amorphous Ti/Ta-doped HfO₂ (9 cation % Ti and 8 cation % Ta) by r²SCAN+rVV10 (remark: a learned potential made the glass; this method failed its lab check; its conductivities tend to be low) -> thermal conductivity (Allen-Feldman, 600 K) 1.00 W m⁻¹ K⁻¹
amorphous Hf67Si26Zr7 oxide by r²SCAN+rVV10 (remark: a learned potential made the glass; this method failed its lab check; its conductivities tend to be low) -> thermal conductivity (Allen-Feldman, 100 K) 0.344 W m⁻¹ K⁻¹, thermal conductivity (Allen-Feldman, 150 K) 0.471 W m⁻¹ K⁻¹, thermal conductivity (Allen-Feldman, 200 K) 0.569 W m⁻¹ K⁻¹, thermal conductivity (Allen-Feldman, 250 K) 0.642 W m⁻¹ K⁻¹, thermal conductivity (Allen-Feldman, 400 K) 0.766 W m⁻¹ K⁻¹, thermal conductivity (Allen-Feldman, 500 K) 0.807 W m⁻¹ K⁻¹
amorphous Si₂₈.₅Mg₁₆O₂₀.₅N₃₅ by r²SCAN+rVV10 (remark: a learned potential made the glass; this method failed its lab check; its conductivities tend to be low) -> thermal conductivity (Allen-Feldman, 100 K) 0.499 W m⁻¹ K⁻¹, thermal conductivity (Allen-Feldman, 150 K) 0.769 W m⁻¹ K⁻¹, thermal conductivity (Allen-Feldman, 200 K) 0.965 W m⁻¹ K⁻¹, thermal conductivity (Allen-Feldman, 250 K) 1.11 W m⁻¹ K⁻¹, thermal conductivity (Allen-Feldman, 400 K) 1.35 W m⁻¹ K⁻¹, thermal conductivity (Allen-Feldman, 500 K) 1.43 W m⁻¹ K⁻¹
amorphous gallium-germanium-silicon-sulfur (20 at.% Ga, 14 at.% Ge, 16 at.% Si and 50 at.% S) by r²SCAN+rVV10 (remark: a learned potential made the glass; this method failed its lab check; its conductivities tend to be low) -> thermal conductivity (Allen-Feldman, 600 K) 0.281 W m⁻¹ K⁻¹
amorphous Si-Na-Al-O (cation ratio Si:Na:Al = 54:30:16) by r²SCAN+rVV10 (remark: a learned potential made the glass; this method failed its lab check; its conductivities tend to be low) -> thermal conductivity (Allen-Feldman, 100 K) 0.444 W m⁻¹ K⁻¹, thermal conductivity (Allen-Feldman, 150 K) 0.603 W m⁻¹ K⁻¹, thermal conductivity (Allen-Feldman, 200 K) 0.710 W m⁻¹ K⁻¹, thermal conductivity (Allen-Feldman, 250 K) 0.786 W m⁻¹ K⁻¹, thermal conductivity (Allen-Feldman, 400 K) 0.919 W m⁻¹ K⁻¹, thermal conductivity (Allen-Feldman, 500 K) 0.967 W m⁻¹ K⁻¹
amorphous Si63La37 oxynitride with 22% N by r²SCAN+rVV10 (remark: a learned potential made the glass; this method failed its lab check; its conductivities tend to be low) -> thermal conductivity (Allen-Feldman, 600 K) 0.812 W m⁻¹ K⁻¹
amorphous Hf53Ti25Si22 oxide by r²SCAN+rVV10 (remark: a learned potential made the glass; this method failed its lab check; its conductivities tend to be low) -> thermal conductivity (Allen-Feldman, 600 K) 0.932 W m⁻¹ K⁻¹
amorphous Si-K-Na-O (cation ratio Si:K:Na = 50:29:21) by r²SCAN+rVV10 (remark: a learned potential made the glass; this method failed its lab check; its conductivities tend to be low) -> thermal conductivity (Allen-Feldman, 100 K) 0.374 W m⁻¹ K⁻¹, thermal conductivity (Allen-Feldman, 150 K) 0.469 W m⁻¹ K⁻¹, thermal conductivity (Allen-Feldman, 200 K) 0.528 W m⁻¹ K⁻¹, thermal conductivity (Allen-Feldman, 250 K) 0.569 W m⁻¹ K⁻¹, thermal conductivity (Allen-Feldman, 400 K) 0.642 W m⁻¹ K⁻¹, thermal conductivity (Allen-Feldman, 500 K) 0.668 W m⁻¹ K⁻¹